First-principles data

the aqueous cleavage of the Si-C bond of Si(OH)3-CH2Si(OH)3 (a cluster model of SiC or SiCO) by OH⁻, 3 further explicit waters, etchant at 1 mol/L, associative path by ωB97M-V/C-PCM//B3LYP-D4 (remark: this method missed its lab check) -> Gibbs free energy of activation ΔG‡ at 25 °C for the greatest climb from the reactants or any previously reached minimum 96.0 kJ/mol, log10 of the reaction rate per bond in 1/s from the Eyring equation at 25 °C with 1 M etchant -4.0
F⁻-induced Si–N bond scission in Si(OH)F2-NHSiH3 (a cluster representing silicon nitride) in water, 3 further explicit waters, etchant at 1 mol/L, an alternative to the lowest path found, associative path by ωB97M-V/C-PCM//B3LYP-D4 (remark: this method missed its lab check; ωB97M-V's Si-N barriers are far below those from measured etch rates) -> Gibbs free energy of activation ΔG‡ at 25 °C for the greatest climb from the reactants or any previously reached minimum 66.4 kJ/mol
the aqueous oxidation of the Si-H bond of Si(OSiH3)3-H (a cluster model of silicon's native oxide) by H2O2 with H3O⁺, 3 further explicit waters, etchant at 1 mol/L, its parts already together, an alternative to the lowest path found, one-step oxidation by PBE0-D3(BJ)/SMD//B3LYP-D4 (remark: this method missed its lab check) -> Gibbs free energy of activation ΔG‡ at 25 °C for the greatest climb from the reactants or any previously reached minimum 120.4 kJ/mol
H2O2-mediated Si–O bond scission in the SiO2 model cluster Si(OH)F2-OSiH3 in water without cleavage of the etchant's O–O bond, 3 further explicit waters, etchant at 1 mol/L, associative path by PBE0-D3(BJ)/SMD//B3LYP-D4 (remark: this method missed its lab check) -> Gibbs free energy of activation ΔG‡ at 25 °C for the greatest climb from the reactants or any previously reached minimum 71.9 kJ/mol, log10 of the reaction rate per bond in 1/s from the Eyring equation at 25 °C with 1 M etchant 0.2
the aqueous cleavage of the Si-Ge bond of Si(OSiH3)(GeH3)2-GeH3 (a cluster model of SiGe under its native oxide) by water, 3 further explicit waters, in pure water, an alternative to the lowest path found, associative path by r2SCAN-D4/SMD//B3LYP-D4 (remark: this method missed its lab check; ωB97M-V's barriers for Ge and SiGe are far above those from measured etch rates) -> Gibbs free energy of activation ΔG‡ at 25 °C for the greatest climb from the reactants or any previously reached minimum 86.9 kJ/mol
oxidative attack of H2O2 on the Ga–Sb bond of the Ga(OH)2(H2O)–SbH2 cluster model of GaSb in water, 3 further explicit waters, etchant at 1 mol/L, an alternative to the lowest path found, multistep oxidation by ωB97M-V/C-PCM//B3LYP-D4 (remark: this method missed its lab check; a closed shell was kept, though an open one is lower; probably too high, as this functional overestimates saddles with a long O-O bond; the metal has fewer neighbors than in many solids, so may react far more easily than its film; the metal may hold too few waters; ωB97M-V's barriers on metals are below measured ones) -> Gibbs free energy of activation ΔG‡ at 25 °C for the greatest climb from the reactants or any previously reached minimum 126.0 kJ/mol
reaction of the HF2⁻ anion with SiH3–GeH3 (model compound for SiGe) that cleaves the Si–Ge linkage in water, 3 further explicit waters, etchant at 1 mol/L, associative path by r2SCAN-D4/SMD//B3LYP-D4 (remark: this method missed its lab check; ωB97M-V's barriers for Ge and SiGe are far above those from measured etch rates) -> Gibbs free energy of activation ΔG‡ at 25 °C for the greatest climb from the reactants or any previously reached minimum 73.3 kJ/mol, log10 of the reaction rate per bond in 1/s from the Eyring equation at 25 °C with 1 M etchant -0.1
Si-H cleavage by H2O(l) in SiF3-H, 3 further explicit waters, in pure water, associative path by PBE0-D3(BJ)/SMD//B3LYP-D4 (remark: this method missed its lab check) -> Gibbs free energy of activation ΔG‡ at 25 °C for the greatest climb from the reactants or any previously reached minimum 54.6 kJ/mol, log10 of the pseudo-first-order Eyring rate constant per bond in s⁻¹ at 25 °C in pure water 3.2
OH⁻-mediated Ga–N bond breaking in aqueous [Ga(OH)3–NH2]⁻ (cluster model for GaN under alkaline conditions), 3 further explicit waters, etchant at 1 mol/L, hydrolysis by PBE0-D3(BJ)/SMD//B3LYP-D4 (remark: this method missed its lab check; continuum solvation is poor at so high a charge; the metal has fewer neighbors than in many solids, so may react far more easily than its film; the metal may hold too few waters; ωB97M-V's barriers on metals are below measured ones) -> Gibbs free energy of activation ΔG‡ at 25 °C for the greatest climb from the reactants or any previously reached minimum 19.6 kJ/mol, log10 of the reaction rate per bond in 1/s from the Eyring equation at 25 °C with 1 M etchant 9.4
cleavage of the Si–Si bond in the Si cluster model Si(SiH3)F2-SiH3 by HF in water, 2 further explicit waters, etchant at 1 mol/L, associative path by PBE0-D3(BJ)/SMD//B3LYP-D4 (remark: this method missed its lab check) -> Gibbs free energy of activation ΔG‡ at 25 °C for the greatest climb from the reactants or any previously reached minimum 91.8 kJ/mol, log10 of the reaction rate per bond in 1/s from the Eyring equation at 25 °C with 1 M etchant -3.3
aqueous hydrolysis of the silicon–nitrogen bond by H2O in silicon nitride modeled as the Si(NHSiH3)2F-NHSiH3 cluster, 3 further explicit waters, in pure water, associative path by ωB97M-V/C-PCM//B3LYP-D4 (remark: this method missed its lab check; ωB97M-V's Si-N barriers are far below those from measured etch rates) -> Gibbs free energy of activation ΔG‡ at 25 °C for the greatest climb from the reactants or any previously reached minimum 76.4 kJ/mol, log10 of the pseudo-first-order Eyring rate constant per bond in s⁻¹ at 25 °C in pure water -0.6
reaction of the OH⁻ anion with Hf(OH)3–OHf(OH)3 (model compound for HfO2) that cleaves the Hf–O linkage in water, 4 further explicit waters, etchant at 1 mol/L, hydrolysis by ωB97M-V/C-PCM//B3LYP-D4 (remark: this method missed its lab check; the metal has fewer neighbors than in many solids, so may react far more easily than its film; the metal may hold too few waters; ωB97M-V's barriers on metals are below measured ones; forms with a further bridge, which can be much lower, were left out) -> Gibbs free energy of activation ΔG‡ at 25 °C for the greatest climb from the reactants or any previously reached minimum 66.4 kJ/mol, log10 of the reaction rate per bond in 1/s from the Eyring equation at 25 °C with 1 M etchant 1.2
the aqueous cleavage of the Si-O bond of Si(OH)3-OH by HF with H3PO4, 3 further explicit waters, etchant at 1 mol/L, its parts already together, associative path by PBE0-D3(BJ)/SMD//B3LYP-D4 (remark: this method missed its lab check) -> Gibbs free energy of activation ΔG‡ at 25 °C for the greatest climb from the reactants or any previously reached minimum 58.3 kJ/mol, lg(k/s⁻¹) per bond from Eyring theory at 25 °C and c(preassociated etchant) = 1 mol/L 2.6
Si–Si bond cleavage by water in the Si cluster model Si(SiH3)2(OH)-SiH3 in the aqueous phase, 6 further explicit waters, in pure water, associative path by ωB97M-V/C-PCM//B3LYP-D4 (remark: this method missed its lab check) -> Gibbs free energy of activation ΔG‡ at 25 °C for the greatest climb from the reactants or any previously reached minimum 102.9 kJ/mol, log10 of the pseudo-first-order Eyring rate constant per bond in s⁻¹ at 25 °C in pure water -5.2
aqueous cleavage of the Si-Si bond of SiH2(OH)-SiH2CH3 (a cluster model of carbon-doped silicon) by water, 3 further explicit waters, in pure water, direct path with no adduct by ωB97M-V/C-PCM//B3LYP-D4 (remark: this method missed its lab check) -> Gibbs free energy of activation ΔG‡ at 25 °C for the greatest climb from the reactants or any previously reached minimum 137.4 kJ/mol, log10 of the pseudo-first-order Eyring rate constant per bond in s⁻¹ at 25 °C in pure water -11.3
the aqueous oxidation of the Ge-Si bond of GeHF2-SiH3 (a cluster model of SiGe) by peracetic acid, 3 further explicit waters, etchant at 1 mol/L, multistep oxidation by ωB97M-V/C-PCM//B3LYP-D4 (remark: this method missed its lab check; ωB97M-V's barriers for Ge and SiGe are far above those from measured etch rates) -> Gibbs free energy of activation ΔG‡ at 25 °C for the greatest climb from the reactants or any previously reached minimum 86.9 kJ/mol, log10 of the reaction rate per bond in 1/s from the Eyring equation at 25 °C with 1 M etchant -2.4
cleavage of the Si–Si bond in the Si cluster model SiH2(OH)-Si(SiH3)3 by HF in water, 3 further explicit waters, etchant at 1 mol/L, associative path by LC-ωPBE-D3(BJ)/SMD//B3LYP-D4 (remark: this method missed its lab check) -> Gibbs free energy of activation ΔG‡ at 25 °C for the greatest climb from the reactants or any previously reached minimum 68.9 kJ/mol, log10 of the reaction rate per bond in 1/s from the Eyring equation at 25 °C with 1 M etchant 0.7
Si-Si bond-breaking attack of HF2⁻(aq) on the Si(SiH3)F2-SiH3 cluster model of silicon, 3 further explicit waters, etchant at 1 mol/L, an alternative to the lowest path found, associative path by r2SCAN-D4/SMD//B3LYP-D4 (remark: this method missed its lab check; the vibrations don't confirm a saddle) -> Gibbs free energy of activation ΔG‡ at 25 °C for the greatest climb from the reactants or any previously reached minimum 55.8 kJ/mol
attack of OH⁻ in water that breaks the Si-Si dimer bond (SiF-Si) of a nine-atom Si(100) cage capped with H (a silicon cluster model), 3 further explicit waters, etchant at 1 mol/L, associative path by ωB97M-V/SMD//B3LYP-D4 (remark: this method missed its lab check) -> Gibbs free energy of activation ΔG‡ at 25 °C for the greatest climb from the reactants or any previously reached minimum 37.4 kJ/mol, log10 of the reaction rate per bond in 1/s from the Eyring equation at 25 °C with 1 M etchant 6.2, log_10 of the second-order transition-state theory rate constant per bond in M⁻¹ s⁻¹ (25 °C, dilute limit) 6.2
the aqueous cleavage of the Si-O bond of Si(OH)2-O in the ring Si(OH)2O(SiH2O)3 (a cluster model of SiO2) by HF, 3 further explicit waters, etchant at 1 mol/L, associative path by LC-ωPBE-D3(BJ)/SMD//B3LYP-D4 (remark: this method missed its lab check) -> Gibbs free energy of activation ΔG‡ at 25 °C for the greatest climb from the reactants or any previously reached minimum 56.8 kJ/mol, log10 of the reaction rate per bond in 1/s from the Eyring equation at 25 °C with 1 M etchant 2.8
Si–N bond scission in aqueous Si(CH3)(NH2)2-NHSiH3, a molecular model of SiCN, by H2O with the aid of H3PO4, 3 further explicit waters, etchant at 1 mol/L, an alternative to the lowest path found, associative path by r2SCAN-D4/SMD//B3LYP-D4 (remark: this method missed its lab check; ωB97M-V's Si-N barriers are far below those from measured etch rates) -> Gibbs free energy of activation ΔG‡ at 25 °C for the greatest climb from the reactants or any previously reached minimum 43.4 kJ/mol
HF-promoted Si–N hydrolysis of the silicon nitride model cluster Si(OH)3-NHSiH3 in water, 3 further explicit waters, etchant at 1 mol/L, associative path by ωB97M-V/C-PCM//B3LYP-D4 (remark: this method missed its lab check; ωB97M-V's Si-N barriers are far below those from measured etch rates) -> Gibbs free energy of activation ΔG‡ at 25 °C for the greatest climb from the reactants or any previously reached minimum (whether or not on the path) 56.4 kJ/mol, log10 of the reaction rate per bond in 1/s from the Eyring equation at 25 °C with 1 M etchant 2.9
cleavage of the Si–Cl bond in the Si(SiH3)3–Cl cluster model of halogen-etched silicon by HF2⁻ in aqueous solution, 3 further explicit waters, etchant at 1 mol/L, an alternative to the lowest path found, associative path by ωB97M-V/SMD//B3LYP-D4 (remark: this method missed its lab check; rough, as a constrained structure stands in for a saddle) -> Gibbs free energy of activation ΔG‡ at 25 °C for the greatest climb from the reactants or any previously reached minimum 68.8 kJ/mol
the aqueous cleavage of the In-O bond of InF2(H2O)-OIn(OH)2(H2O) (a cluster model of In2O3) by HCl, 3 further explicit waters, etchant at 1 mol/L, its parts already together, a path on which the metal first binds the new group by PBE0-D3(BJ)/SMD//B3LYP-D4 (remark: this method missed its lab check; the metal has fewer neighbors than in many solids, so may react far more easily than its film; the metal may hold too few waters; ωB97M-V's barriers on metals are below measured ones; forms with a further bridge, which can be much lower, were left out) -> Gibbs free energy of activation ΔG‡ at 25 °C for the greatest climb from the reactants or any previously reached minimum 43.2 kJ/mol, lg(k/s⁻¹) per bond from Eyring theory at 25 °C and c(preassociated etchant) = 1 mol/L 5.2
cleavage of the Ge–Si bond by HF in water for the Ge(OH)2F-SiH3 cluster model of SiGe, 3 further explicit waters, etchant at 1 mol/L, an alternative to the lowest path found, direct path with no adduct by ωB97M-V/SMD//B3LYP-D4 (remark: this method missed its lab check; ωB97M-V's barriers for Ge and SiGe are far above those from measured etch rates) -> Gibbs free energy of activation ΔG‡ at 25 °C for the greatest climb from the reactants or any previously reached minimum 197.3 kJ/mol
Si–O bond cleavage in Si(OH)3-OAs(OH)2 (a cluster model of As-doped oxide) by aqueous H3PO4, 3 further explicit waters, etchant at 1 mol/L, associative path by PBE0-D3(BJ)/SMD//B3LYP-D4 (remark: this method missed its lab check) -> Gibbs free energy of activation ΔG‡ at 25 °C for the greatest climb from the reactants or any previously reached minimum 61.2 kJ/mol, log10 of the reaction rate per bond in 1/s from the Eyring equation at 25 °C with 1 M etchant 2.1
the aqueous cleavage of the Si-B bond of SiH2(OH)-BH3⁻ (a cluster model of boron-doped silicon) by F⁻, 3 further explicit waters, etchant at 1 mol/L, direct path with no adduct by PBE0-D3(BJ)/SMD//B3LYP-D4 (remark: this method missed its lab check; continuum solvation is poor at so high a charge) -> Gibbs free energy of activation ΔG‡ at 25 °C for the greatest climb from the reactants or any previously reached minimum 146.7 kJ/mol, log10 of the reaction rate per bond in 1/s from the Eyring equation at 25 °C with 1 M etchant -12.9
aqueous oxidation of the Si-Si bond of SiH2(OH)-SiH2BH3⁻ (a cluster model of boron-doped silicon) by peracetic acid, 3 further explicit waters, etchant at 1 mol/L, an alternative to the lowest path found, one-step oxidation by LC-ωPBE-D3(BJ)/SMD//B3LYP-D4 (remark: this method missed its lab check) -> Gibbs free energy of activation ΔG‡ at 25 °C for the greatest climb from the reactants or any previously reached minimum 127.5 kJ/mol
aqueous cleavage of the Si-O bond of Si(CH3)3-OSi(OH)3 (a cluster model of a silylated oxide or low-k film) by water (helped by H2SO4), 3 further explicit waters, etchant at 1 mol/L, its parts already together, direct path with no adduct by ωB97M-V/SMD//B3LYP-D4 (remark: this method missed its lab check) -> Gibbs free energy of activation ΔG‡ at 25 °C for the greatest climb from the reactants or any previously reached minimum 82.8 kJ/mol, lg(k/s⁻¹) per bond from Eyring theory at 25 °C and c(preassociated etchant) = 1 mol/L -1.7
neutral aqueous hydrolysis of Si(OH)2F–OSiH3 (a cluster mimicking SiO2) at the Si–O bond, 3 further explicit waters, in pure water, associative path by LC-ωPBE-D3(BJ)/SMD//B3LYP-D4 (remark: this method missed its lab check) -> Gibbs free energy of activation ΔG‡ at 25 °C for the greatest climb from the reactants or any previously reached minimum 54.8 kJ/mol, log10 of the pseudo-first-order Eyring rate constant per bond in s⁻¹ at 25 °C in pure water 3.2
aqueous cleavage of the Si-H bond of SiH(SiH3)2-H (a cluster model of silicon) by OH⁻ with N(CH3)4⁺, 3 further explicit waters, etchant at 1 mol/L, its parts already together, associative path by ωB97M-V/SMD//B3LYP-D4 (remark: this method missed its lab check; rough, as its top isn't a saddle) -> Gibbs free energy of activation ΔG‡ at 25 °C for the greatest climb from the reactants or any previously reached minimum 63.2 kJ/mol, lg(k/s⁻¹) per bond from Eyring theory at 25 °C and c(preassociated etchant) = 1 mol/L 1.7
the aqueous cleavage of the Si-O bond of Si(OH)2-O in the ring Si(OH)2O(SiH2O) (a cluster model of strained SiO2) by HF with H3O⁺, 3 further explicit waters, etchant at 1 mol/L, its parts already together, an alternative to the lowest path found, associative path by PBE0-D3(BJ)/SMD//B3LYP-D4 (remark: this method missed its lab check; a structure keeps a stray imaginary mode) -> Gibbs free energy of activation ΔG‡ at 25 °C for the greatest climb from the reactants or any previously reached minimum 39.0 kJ/mol